With PBEsol, we obtain for CaAg2Tl (Pmma) a logarithmic average phonon frequency ω_log of 6.3 meV, a London magnetic penetration depth of the defect-free crystal of 45 nm, a coherence length ξ of the defect-free superconductor of 6729 nm and a product λ⟨ω²⟩ of EPC constant and mean square phonon frequency of 34 meV².
With r²SCAN+rVV10, we obtain for trigonal In2S3 a volumetric mass density of 4.78 g/cm3, a decomposition energy (negative if stable) of 35 meV atom⁻¹ and an atomisation energy per atom of 3.64 eV per atom. Experimentally, In2S3 (P-3m1) has a density of 4.75 g/cm³ (γ, layered, stabilised with As). Experimentally, In2S3 (I41/amd) has a cohesive energy of 3.45 eV per atom (heats of formation).
With r2SCAN, we obtain for Bi2TeSeS (R3m) an ε∞ of 16.54.
Calculations on ScTiN2 (I4_1/amd) with anisotropic Eliashberg theory in PBEsol yield a superconducting critical temperature Tc (anisotropic Migdal–Eliashberg) of 3.6 K.
With HSE06, of the electrons alone, at long wavelengths, we obtain for β-NaN3 a double refraction of 0.404 and a refraction index of 1.493. When NaN3 (R-3m) is measured, the size of the birefringence is 0.36 (at 589 nm) and the refractive index is 1.52 (along c).
With r²SCAN+rVV10, averaged at 300 K, we obtain for TlSn2I5 (I4/mcm) an average hole effective mass of 1.14 mₑ.
With r²SCAN+D4, we obtain for CuHS (Pmn2_1) an electron density-of-states effective mass of 0.34 mₑ, a minimum energy separation to the next conduction band for states near the CBM of 0.40 eV, a lightest principal electron mass of 0.20 mₑ, a heaviest principal electron mass of 0.59 mₑ, an energy separation to the next conduction band at the CBM of 0.47 eV and a hole density-of-states effective mass of 0.97 mₑ.
With r2SCAN, we obtain for Ba2Zn2As2O (P-4m2) a net spin moment of 0.00 Bohr magnetons per atom.
Calculations on SnGeO3 (R-3) with HSE06 yield a net spin moment of 0.00 Bohr magnetons per atom.
With r²SCAN+rVV10, we obtain for Nb2O2Cl3F (C2) a net spin moment of 0.00 Bohr magnetons per atom.
With r²SCAN+rVV10, we obtain for FrLi(N3)2 (I-42d) an orientation-averaged dn/dp of 30.36 10⁻³ per GPa, a maximum M2 (longitudinal acoustic mode) of 51.1 10⁻¹⁵ s³/kg and a largest Brillouin scattering figure of merit n⁷p²/ρv of 599.9 10⁻⁹ m² s/kg.
Calculations on LiSnBr3 (R3c) with r²SCAN+rVV10 yield a static εr of 17.0.
Calculations on L12 TmAl3 with r2SCAN (remark: 4f levels left out) yield a calculated band-gap energy of 0.00 eV.
With HSE06, we obtain for Tl3OBr (Pm-3m) a calculated band-gap energy of 0.00 eV.
With r2SCAN, we obtain for TiNi2ZnAl4 (I4/mmm) a r2SCAN plasma frequency of 3.86 eV, a ρ(300 K) for 8 nm × 8 nm wire from r2SCAN of 28.4 micro-ohm cm, a phonon contribution to the resistivity at 77 K (Ziman formula, r2SCAN meta-GGA) of 1.85 micro-ohm cm, a relative temperature coefficient of the electron-phonon resistivity, d(ln ρ)/dT, at room temperature of 0.40 % per K, a Drude mean free time of electrons at room temperature from the r2SCAN functional of 17.8 fs and a resistivity ratio of the least conductive to the most conductive direction at the r2SCAN level of 1.49.
Calculations on Zn3PI3 (Pm) with r²SCAN, of the electrons alone, at long wavelengths yield a double refraction of 0.038 and a refraction index of 2.340.
With r²SCAN+rVV10, we obtain for Ca3Pt2AuAs3 (P-6m2) a net spin moment of 0.00 Bohr magnetons per atom.
Calculations on AcGaO (Cmcm) with r²SCAN+rVV10, for the best-conducting or the mean polarisation yield a lowest plasmon energy ħω_p (highest-conductivity or averaged polarization) of 1.40 eV.
Calculations on Zr2CoAs2 (P6_3/mmc) with r2SCAN yield a V/N of 17.4 Å³ per atom.
Calculations on AgBi2S3Br (P2_1/m) with r²SCAN+rVV10 yield a net spin moment of 0.00 Bohr magnetons per atom.
Calculations on dolomite-type CaSn(BO3)2 with HSE06, on the structure from r²SCAN+rVV10, of the electrons alone, at long wavelengths yield a refractive index from the HSE06 hybrid functional of 1.732 and a Δn (HSE06) of 0.117. Experiment gives it a refractive index of 1.66 (nordenskiöldine, dolomite type, at 589 nm, along c, natural mineral) and a size of the birefringence of 0.118 (nordenskioldine).
With Boltzmann equation in PET-MAD (on a structure that the potential relaxed and DFT didn't), we obtain for Th2AsO3 (C2/m) (temperature: 300) a phonon mean-free-path at a normalised accumulated thermal conductivity of 0.5 at room temperature (Peierls–Boltzmann equation, ML interatomic potential) of 20.6 nm.
With r2SCAN, we obtain for Cd2ZnO3 (R3m) a V/N of 13.0 Å³ per atom.
Calculations on monoclinic NiP2 (temperature: 300) with Boltzmann equation in r²SCAN yield a directionally averaged lattice contribution to the thermal conductivity at room temperature (DFT, r2SCAN) of 45.0 W/mK.
Calculations on chalcopyrite LiAlTe2 (carriers: holes) with a model fitted to full electron-phonon transport (PBEsol, on bands fitted to HSE06's, with spin-orbit coupling) yield a p-type PF_max (averaged over directions, model fitted to full electron-phonon matrix elements) of 5.5 μW/(cm K²).
Calculations on Y2Ge2O7 (Cmc21) (no spin) with r2SCAN yield a formation energy of -2.73 eV per atom.
Calculations on Hf3TaN5 (Cm) (wavelength: 633, thickness: 10) with r2SCAN yield an a* of 16, a CIELAB b* of 0.00, a C*ab of 16, an α_sol (flat surface) of 51 %, a luminous transmittance in daylight (10 nm film) of 58 % and a spectral bandwidth of optical hyperbolicity of 0.46 eV.
Calculations on Sr3Cu2As2F2 (R-3m) with r2SCAN yield a calculated band-gap energy of 0.34 eV.
Calculations on Sc3Mg5Cu5Sn8 (R3m) with r2SCAN yield a volumetric mass density of 5.52 g/cm3, a decomposition energy (negative if stable) of 125 meV atom⁻¹, an atomisation energy per atom of 3.40 eV per atom and a density of states at the Fermi level of 0.37 per eV per atom.
With r²SCAN+rVV10, for the best-conducting or the mean polarisation, we obtain for TaNb5Te4 (P4/mmm) (wavelength: 633, thickness: 10) (remark: above a zero of ε1 at 1.52 eV that is too damped to count) a lowest plasmon energy ħω_p (highest-conductivity or averaged polarization) of 19.96 eV.
With r2SCAN, we obtain for Cs2HgTe2 (I4/mmm) a net spin moment of 0.00 Bohr magnetons per atom.
Calculations on K3AuSe2 (R-3c) with HSE06 yield a calculated Eg (direct) of 3.27 eV.